crystal & symmetry & case & method & work function [eV] & expt. \\
\hline
CrSn3Se6 & R3 & (0001) surface, ending in Sn over 3 Se & r2SCAN+rVV10 & 5.11 & - \\
barium zirconium tantalum oxide (Ba₂ZrTaO₆) & #225 & (110) facet, terminated by a half layer of O over Ba₂ZrTaO₂ & r2SCAN & 2.81 & - \\
Cr & Pm-3n & (111) surface, ending in 3 Cr over Cr & r2SCAN & 4.16 & Cr (Im-3m): work function = 4.4 eV (polycrystal, preferred literature value) \\
iron silicide (Fe₁₁Si₅) & #221 & (100) facet, terminated by Fe₂Si₂ over 4 Fe & r2SCAN & 4.05 & - \\
Tb-Al compound TbAl₄ & #74 & (011) facet, terminated by Al over Tb & r2SCAN & 3.82 & - \\
lanthanum nickel germanide (La₃Ni₂Ge₄) & #12 & (100) facet, terminated by a half layer of La over Ge and Ni & r2SCAN & 2.86 & - \\
La-Mg-Pd-Al compound La₂MgPd₄Al₃ & #115 & (001) facet, terminated by Pd over MgAl & r2SCAN & 3.99 & - \\
tantalum ruthenium boride (Ta₃Ru₅B₂) & #127 & (100) facet, terminated by Ta over Ru & r2SCAN & 4.74 & - \\
Zr-Rh-Pd-Al compound Zr₃RhPd₂Al₃ & #189 & (0001) facet, terminated by Pd₂Al₃ over Zr₃Rh & r2SCAN & 4.28 & - \\
lanthanum rhodium arsenide (LaRhAs) & #109 & (112) facet, terminated by As over La & r2SCAN & 3.81 & - \\
D03 TaW₃ & - & (100) facet, terminated by TaW over 2 W & r2SCAN & 3.97 & - \\
Hf-Pt-Al compound Hf₂PtAl₃ & #166 & (101̄1) facet, terminated by PtAl₂ over Hf & r2SCAN & 4.64 & - \\
Ti8ON7 & Fm-3m & (311) surface, ending in ON3 over Ti & r2SCAN & 4.20 & - \\
Ca-Au-In-Al compound Ca₂Au₂InAl₃ & #8 & (010) facet, terminated by Ca₂Au₂InAl₃ over Ca₂Au₂InAl₃ & r2SCAN & 3.87 & - \\
Y-Ni-Cu compound Y₄Ni₃Cu & #25 & (011) facet, terminated by Y over Cu & r2SCAN & 3.43 & - \\
ThGeSe & I4/mmm & (101) surface, ending in Se over Th & r2SCAN & 3.75 & - \\